First-principles data

Compound, Space group, Method, Result
GaHfN2, P2/m, r²SCAN, atomic volume 12 Å³ per atom
CrTiB₄, P6/mmm, r²SCAN, enthalpy of formation -0.7 eV atom⁻¹
spinel Al₂MgSe₄, -, r²SCAN, incompressibility 70 GPa
CoFeB, P4/mbm, revTPSS, "largest local moment 1.99 μB; net magnetization 1.41 T; magnitude of the spin polarization at the Fermi level 44 %; lowest energy among non-FM spin configurations, referenced to FM 66 meV per magnetic atom"
PbCdSr₂, Fm-3m, r²SCAN, magnetic moment 0.0 μB per atom
Ba3MoOSe4, P-1, r²SCAN, enthalpy of formation -2.0 eV atom⁻¹
FeLiS₂, R3m, r²SCAN, ρ_calc 2.66 g/cc; atomization energy per atom 3.86 eV atom⁻¹
Y₆As₅S, P3₁12, r2SCAN+rVV10, incompressibility 86 GPa
CaTiVCoCu, R-3m, r²SCAN, ρ_calc 4.61 g/cc; E_hull (compound itself excluded from the hull) 115 meV per atom; atomization energy per atom 4.10 eV atom⁻¹; total density of states (TDOS) at EF 0.61 per eV per atom
BeCN₂, Pnma, r²SCAN, magnetic moment 0.0 μB per atom
MnGa2Si3, Pbcn, r²SCAN, atomic volume 14 Å³ per atom
CrAlO₄F, P6₃/mmc, r2SCAN+rVV10, atomic volume 13 Å³ per atom